Simulation summary

Formula; Symmetry; System; Method; Remark; Result
TiB; Pnma; -; DFT-LDA; -; N(E) within ~0.4 eV of EF 0.557 states/eV per atom
Zn10S2TeSe7; P1, #1; large pair separation; HSE06 hybrid DFT; -; "calculated maximum bandgap in the neighbourhood of the Fermi energy 2.374 eV; calculated HOMO-LUMO energy gap ΔEHL 2.374 eV"
TaNb2Si2Ge4; P1; -; r2SCAN meta-GGA; -; cell volume per atom 15.6 Å3/atom
In2AlTe4; I-42m; -; r²SCAN+rVV10+SOC; -; N(E) within ~0.4 eV of EF 0.319 states/eV per atom
SrSc4Zn5; P4/mmm, #123; -; BEEF-vdW; doubtful: it includes the strain energy of another functional's geometry; E_form -0.31 eV/atom
ilmenite NiTiO3; R-3; -; DFT (PBEsol); not the ground state; "calculated maximum bandgap in the neighbourhood of the Fermi energy 0.796 eV; calculated HOMO-LUMO energy gap ΔEHL 0.796 eV"
CaPdCuGa; R3m; -; HISS; -; N(E) within ~0.4 eV of EF 0.357 states/eV per atom
CaLaCo4Ge4; P4/mmm, #123; -; DFT (PBEsol); -; "C33 156.8 GPa; C44 77.81 GPa; ν_VRH 0.261; longitudinal sound speed in the polycrystalline material 5.296 km s⁻¹; isotropic aggregate VS 3.013 km s⁻¹; elastic Debye temperature θD 394.9 K"
Tl2HSBr; -; (100) film, about 12 Å thick (on the ordered crystal's own axes), with In for the outermost Tl; r2SCAN meta-GGA; -; electron affinity 2.97 eV
ScCoZn; P31m, #157; neutral H interstitial (H_i), supercell size: 27 atoms; DFT (PBEsol); -; largest host-atom relaxation distance 0.067 angstrom
Zr4SnSe5Te5; P3m1, #156; Sb on the Te site (Sb_Te) (site 5 of 5), on 1 of 15 sublattice sites; HSE06+D3(BJ); -; N(E) within ~0.4 eV of EF 0.188 states/eV per atom
Ti2PdPt; C2/m; -; DFT (PBEsol); -; "N(E) within ~0.4 eV of EF 1.080 states/eV per atom; E_mix (ref. TiPt and TiPd, both Pmma) -10.50 meV/atom"
W4Mo3; C2/m, #12; neutral W-site vacancy (V_W) (site 2 of 2), 28-atom host supercell, Mo-rich regime; WC; doubtful: it includes the strain energy of another functional's geometry; defect formation energy 3.60 eV
Y2Al3Si2 (100) surface; C2/m, #12; 14.9 Å slab; HSE06 hybrid DFT; doubtful: it includes the strain energy of another functional's geometry; surface energy γ 1.33 J/m²
CaIrO3-type NaCoF3; -; O on the F site (O_F) (site 1 of 2), on 1 of 18 sublattice sites; HSE06 hybrid DFT; doubtful: the run may have ended in a false, metastable or unconverged electronic or spin state; relative change in mean atomic volume -0.617 %
Hf3PdNiSi3; Amm2, #38; neutral Pd-on-Hf antisite defect (Pd_Hf) (next to 6 Hf, 4 Pd and 5 Si), vs. pure elements, 48 atoms/cell; MACE-MPA-0 (machine-learned potential); -; defect formation energy 1.16 eV
TaCrAlC; -; (10-10) film, about 8 Å thick (on the ordered crystal's own axes), with Ti for the outermost Al; r2SCAN meta-GGA; -; magnetic moment per atom 0.55 Bohr magnetons per atom
RbBrF; I4/mmm; -; HSE06 hybrid DFT; -; "C44 3.31 GPa; ν_VRH 0.333; longitudinal sound speed in the polycrystalline material 2.783 km s⁻¹; isotropic aggregate VS 1.392 km s⁻¹; elastic Debye temperature θD 153.8 K"
Ta2N; P-31m; As substituting for N (site 2 of 2), 1 in 9; r2SCAN meta-GGA; -; N(E) within ~0.4 eV of EF 0.376 states/eV per atom
InAl5 (110) surface; P4/mmm, #123; 6.3 Å slab; HSE03; doubtful; work function 4.45 eV
CaHg2; P6/mmm; (11-20) surface, 9.8 Å film; r²SCAN+D3(BJ)-ATM+SOC; -; work function 3.93 eV
W4Al3InO16; P-1, #2; -; DFT (PBEsol); -; cell volume per atom 10.6 Å3/atom
Y6C3Se2; C2/m; neutral C vacancy (site 2 of 2), 33-atom cell; r2SCAN meta-GGA; -; "mean outward displacement of first-shell atoms from the defect site 0.136 angstrom; largest host-atom relaxation distance 0.206 angstrom"
Co8Ge5Si3; R3; Pd substituting for Co (site 4 of 4), 1 in 16; DFT-LDA; doubtful: it includes the strain energy of another functional's geometry; substitution energy 0.47 eV